Simulation summary

We ran DFT-r2SCAN on Co3CuN (space group Pm-3m) and found that its unscreened free-electron (Drude) plasma energy is 2.97 eV, its energy of the lowest-lying plasmon is 12.02 eV, its solar absorptance at zero transmittance is 48 %, its daylight transmittance of a 10 nm film is 21 % and its mean interband ε″ (800–2500 nm) is 26.
We ran DFT-r2SCAN on lanthanum cobalt tin nitride (LaCo₂SnN) (space group Cmcm) and found that its lanthanum 5d occupation number per atom is 2.0, its centroid of the occupied La 5d PDOS (EF = 0) is -2.93 eV, its lanthanum 4f occupation number per atom is 0.2, its centroid of the occupied La 4f PDOS (EF = 0) is -2.14 eV, its cobalt 3d occupation number per atom is 7.7 and its centroid of the occupied Co 3d PDOS (EF = 0) is -2.25 eV.
We ran DFT-r2SCAN on Sc₄RhPd₃ intermetallic (space group P4/mmm) and found that its imaginary part of the dielectric constant due to interband transitions at 3 eV is 4.6 and its imaginary part of the dielectric constant due to interband transitions at 5 eV is 14.
When ClFeLiO₄Se (space group P2₁/m) is calculated with r²SCAN+U, the electron effective mass along b is 0.53 m_0, the electron effective mass in a direction tilted 15 degrees from the a axis is 0.71 m_0 and the electron effective mass at 15° from c* is 1.0 m_0.
We ran DFT-r2SCAN on Sr2IrO3 (space group Immm) and found that its density of states at the Fermi energy is 0.25 per eV per atom.
We ran r²SCAN+rVV10 on C₂₄H₂₆N₆O₄ (space group P1̄) and found that its avg. Bader charge (C) is 0.41 e, its avg. Bader charge (H) is 0.11 e, its avg. Bader charge (O) is -1.26 e and its avg. Bader charge (N) is -1.29 e.
When cesium lithium cerium bromide (Cs₃Li₂CeBr₈) (space group P3̄m1) is calculated with r²SCAN+U, the formation energy is -2.0 eV per atom.
When rubidium sodium plutonium bromide (RbNaPuBr₆) (space group P3̄1c) is calculated with r²SCAN+rVV10 shifted to the HSE06 gap, the theoretical absorption onset relative to the band gap is 0.07 eV, the threshold energy for direct absorption of 10 per micrometer is 3.02 eV, the α_direct at λ = 589 nm is 0.00 per μm and the limiting efficiency of a 0.5-micrometre-thick solar cell based on the direct absorption spectrum is 12.5 %.
We ran DFT-HSE06 on CsKPaF6 (space group P-31c) and found that its maximum absolute site-projected moment within Pa spheres is 0.79 μB.
When CaGaSb (space group Cmcm) is calculated with r²SCAN+rVV10, the magnitude of the Ga quadrupole coupling constant is 28.2 MHz, the highest ν_NQR(Ga) is 15.7 MHz, the antimony electric field gradient (Vzz) is -19.4 ×10²¹ V/m², the EFG asymmetry (Sb) is 0.30, the magnitude of the Sb quadrupole coupling constant is 255 MHz and the highest ν_NQR(Sb) is 75.1 MHz.
When barium strontium indium oxide (BaSr₂In₂O₆) (space group I4mm) is calculated with DFT-r2SCAN, the E_above_hull is 46 meV/atom, the cohesive energy (E_coh) is 4.93 eV per atom and the density ρ is 5.96 g/cm³.
When La₃Ni₄ intermetallic (space group Immm) is calculated with DFT-r2SCAN, the color coordinate L* is 82, the CIE a* is 0.00, the colour coordinate b* is 4 and the C*ab is 4.
We ran r²SCAN+rVV10 on potassium lithium cerium selenide (K₂Li₂CeSe₄) (space group C2/m) and found that its splitting of the top two valence bands is 0.03 eV.
We ran DFT-r2SCAN on MgHfPd₂Bi₂ intermetallic (space group I4̄2d) and found that its solar absorptance at zero transmittance is 53 %, its daylight transmittance of a 10 nm film is 22 %, its hyperbolic bandwidth is 0.00 eV and its mean interband ε″ (800–2500 nm) is 14.
We ran r²SCAN shifted to the HSE06 gap on gamma-BaAlF5 (space group P21) and found that its long-wavelength limit of the optical refractive index n∞ is 1.47, its high-frequency dielectric constant is 2.17, its index of refraction at 589 nm is 1.48, its long-wavelength Δn is 0.004, its birefringence at 589 nm is 0.004 and its Abbe number (νd) is 110.
We ran DFT-r2SCAN on Zr2AgIn5 (space group Pbam) and found that its C_abs/V of a small sphere in water (400–700 nm) is 12 μm²/μm³ and its C_abs/V of a small sphere in water (700–1350 nm) is 5.2 μm²/μm³.
We ran DFT-r2SCAN on Hf₆NbSn₂ intermetallic (space group P6̄2m) and found that its mean interband ε″ (800–2500 nm) is 44.
When FeVF6 (space group R-3) is calculated with r²SCAN+U, the valence band effective density of states Nv at 300 K is 1.5e+21 cm⁻³, the spacing between the uppermost valence band and the next one of like spin is 0.00 eV and the energy separation between the spin-up and spin-down valence-band maxima is 2.65 eV.
When Zr₂Zn₃Al intermetallic (space group Fmmm) is calculated with DFT-r2SCAN, the unscreened free-electron (Drude) plasma energy is 3.41 eV, the unscreened plasma energy (minimum over polarisation directions) is 3.13 eV, the energy of the lowest-lying plasmon is 15.57 eV, the solar absorptance at zero transmittance is 49 %, the daylight transmittance of a 10 nm film is 30 % and the hyperbolic bandwidth is 0.00 eV.
When lanthanum nickel rhodium germanide (La₂Ni₄RhGe₃) (space group P4̄m2) is calculated with DFT-r2SCAN, the La-5d N(EF) per eV per La atom is 0.57, the La-4f N(EF) per eV per La atom is 0.090, the Ni-3d N(EF) per eV per Ni atom is 0.87, the Rh-4d N(EF) per eV per Rh atom is 1.39, the Ge-4s N(EF) per eV per Ge atom is 0.049 and the Ge-4p N(EF) per eV per Ge atom is 0.49.
We ran DFT-r2SCAN on Sc₁₁Ni₄Al₉ intermetallic (space group Cmmm) and found that its modulus of rigidity is 58.2 GPa, its Young modulus is 144 GPa, its Poisson's ratio (μ) is 0.24, its density ρ is 3.75 g/cm³, its bulk modulus is 92.0 GPa and its elastic anisotropy index Aᵁ is 0.41.
When C₆H₅F₃N₂OS (space group Pnma) is calculated with r²SCAN+rVV10, the oxygen electric field gradient (Vzz) is -15.6 ×10²¹ V/m², the EFG asymmetry (O) is 0.30, the magnitude of the O quadrupole coupling constant is 9.65 MHz, the highest ν_NQR(O) is 2.85 MHz, the sulfur electric field gradient (Vzz) is 20.7 ×10²¹ V/m² and the EFG asymmetry (S) is 0.93.
We ran DFT-r2SCAN on the 155Gd Mössbauer spectrum of Gd3Ni2Hg2 (space group Cmmm) and found that its average isomer shift relative to the SmPd₃ source is 0.25 mm/s.
When zinc beryllium telluride (ZnBeTe₂) (space group I4̄2d) is calculated with r²SCAN shifted to the HSE06 gap + SOC, the refractive index for 589 nm light polarised normal to the c axis is 2.89 and the real part of the refractive index for E ∥ c at 589 nm is 2.86.